When tetragonal MgPd2Zn in P4/mmm (ordered P4/mmm structure with 67% unlike-atom pairs) is calculated with r²SCAN, the density ρ is 8.584 g/cm^3 and the average distance from each atom to its closest neighbor is 2.681 Å.

We ran HSE06 on orthorhombic Hf2RuPdP2 in Ama2 and found that its density ρ is 9.976 g/cm^3, its average distance from each atom to its closest neighbor is 2.532 Å, its lattice parameter a is 8.409 Å, its b-axis lattice constant is 8.392 Å and its unit cell dimension c is 11.82 Å.

We ran r²SCAN on Ti8Fe2InGa5 in I4/mmm and found that its density ρ is 6.508 g/cm^3, its average distance from each atom to its closest neighbor is 2.683 Å, its lattice parameter a is 4.044 Å, its unit cell dimension c is 29.89 Å and its Ti-site bond distance averaged over the first neighbor shell is 2.877 Å.

When SbInO3 in Pnma is calculated with r²SCAN, the density ρ is 7.013 g/cm^3, the average distance from each atom to its closest neighbor is 2.059 Å, the lattice parameter a is 6.159 Å, the b-axis lattice constant is 8.001 Å, the unit cell dimension c is 5.470 Å and the avg. NN distance at the Sb site (8 neighbors) is 2.585 Å.

When tetragonal Cd5SSe4 in I4/m is calculated with GGA-PBEsol, the density ρ is 6.968 g/cm^3, the average distance from each atom to its closest neighbor is 2.743 Å, the lattice parameter a is 8.814 Å, the unit cell dimension c is 5.583 Å and the avg. NN distance at the Cd site (6 neighbors) is 2.789 Å.

When monoclinic PbCd2Te3 in C2/c is calculated with r²SCAN, the density ρ is 7.455 g/cm^3, the average distance from each atom to its closest neighbor is 3.049 Å, the lattice parameter a is 7.620 Å, the b-axis lattice constant is 13.24 Å, the unit cell dimension c is 7.619 Å and the cell angle beta (conventional cell) is 109.2 °.

When trigonal CuZnSi2O6 in P3m1 is calculated with r²SCAN, the density ρ is 4.933 g/cm^3, the average distance from each atom to its closest neighbor is 1.786 Å, the lattice parameter a is 3.089 Å, the unit cell dimension c is 11.45 Å and the avg. NN distance at the Cu site (6 neighbors) is 2.093 Å.

When tetragonal Mg3NiAu2 in P4/mmm is calculated with r²SCAN, the density ρ is 8.987 g/cm^3, the average distance from each atom to its closest neighbor is 2.734 Å, the lattice parameter a is 3.158 Å, the unit cell dimension c is 9.735 Å and the avg. NN distance at the Ni site (8 neighbors) is 2.664 Å.